According to DFT (r2SCAN), In2GaAlSb4 (space group Amm2) (remark: doubtful: the gap is so narrow that the bands may be inverted) has a hole effective mass m_h* harmonically averaged over directions of 0.057 m_0. At the DFT (PBEsol) level, TiSi₂C₃ (space group Pmm2) (remark: doubtful) shows a hole effective mass m_h* harmonically averaged over directions of 1.011 m_0. According to mBJ, Ca₃BPO₃ (space group P6₃/mmc) (remark: doubtful) has a hole effective mass m_h* harmonically averaged over directions of 1.577 m_0. According to rVV10+U, Cu2Al2SSe3 (space group C2) has a hole effective mass m_h* harmonically averaged over directions of 0.385 m_0, a G_H of 28.68 GPa, an isotropic Young's modulus in the Voigt–Reuss–Hill (VRH) scheme of 74.91 GPa, a ν_H of 0.306 and a longitudinal sound speed in the polycrystalline material of 4.899 km s⁻¹. According to DFT-LDA, NbBiO5 (space group P4/n) (remark: doubtful: the gap is so narrow that the bands may be inverted) has a hole effective mass m_h* harmonically averaged over directions of 2.699 m_0. According to DFT (PBEsol), GaAl₆Sb₇ (space group R3m) has a hole effective mass m_h* harmonically averaged over directions of 0.145 m_0, a G_H of 29.37 GPa, an isotropic Young's modulus in the Voigt–Reuss–Hill (VRH) scheme of 74.48 GPa, an elastic modulus C11 of 97.91 GPa and an elastic modulus C12 of 34.21 GPa. At the DFT (PBEsol) level, ScGa₂N₃ (space group Imm2) (remark: doubtful) shows a hole effective mass m_h* harmonically averaged over directions of 1.967 m_0. At the r2SCAN+D3(BJ)-ATM level, ScLiO₂ (space group P6₃/mmc) shows a hole effective mass m_h* harmonically averaged over directions of 1.173 m_0. According to TASK, Rb₃Al₂GaBi₃H₃ (space group R3) (remark: doubtful) has a hole effective mass m_h* harmonically averaged over directions of 0.148 m_0. According to HLE17, Cu₂CdSiSe₄ (space group I4̄2m) has a hole effective mass m_h* harmonically averaged over directions of 0.443 m_0. According to OFR2, YGaN₂ (space group P2/m) has a hole effective mass m_h* harmonically averaged over directions of 0.356 m_0. At the r2SCAN+D3(BJ) level, Hf₂ThO₃I₆ (space group Cm) shows a hole effective mass m_h* harmonically averaged over directions of 0.435 m_0, a frequency of the highest optical mode at Γ in the computed cell of 470.9 cm⁻¹ and a mixing energy relative to ThOI₂ and HfOI₂ in the R3m structure of 18.20 meV per atom. At the HISS+SOC level, Hg₄S₃Te (space group Pmn2₁) shows a hole effective mass m_h* harmonically averaged over directions of 0.146 m_0. According to GFN1-xTB (tight binding), PbSi₅C₆ (space group Pmm2) has a hole effective mass m_h* harmonically averaged over directions of 1.344 m_0, a G_H of 120.5 GPa, an isotropic Young's modulus in the Voigt–Reuss–Hill (VRH) scheme of 297.6 GPa, a ν_H of 0.234 and a longitudinal sound speed in the polycrystalline material of 8.488 km s⁻¹. At the DFT (r2SCAN) level, Mg2SnGeAs2P2 (space group C2) shows a hole effective mass m_h* harmonically averaged over directions of 0.283 m_0, a frequency of the highest optical mode at Γ in the computed cell of 357.6 cm⁻¹ and a mixing energy relative to Mg₂SnGeP₄ and Mg₂SnGeAs₄ in the I4̄ structure of 3.861 meV per atom. According to DFT (PBEsol), SnTaSbO₆ (space group C2) has a hole effective mass m_h* harmonically averaged over directions of 1.125 m_0, a G_H of 68.31 GPa, an isotropic Young's modulus in the Voigt–Reuss–Hill (VRH) scheme of 169.9 GPa, a frequency of the highest optical mode at Γ in the computed cell of 860.0 cm⁻¹, a mixing energy relative to SnSb₂O₆ and SnTa₂O₆ in the C2/c structure of -11.49 meV per atom and a ν_H of 0.244.